Computed values

| compound | space group | case | functional | remark | highest zone-center phonon [cm-1] |
|---|---|---|---|---|---|
| In3AlAs4 | P3m1, trigonal | +1.5% biaxial strain parallel to (0001) | LDA | without LO-TO splitting | 346 |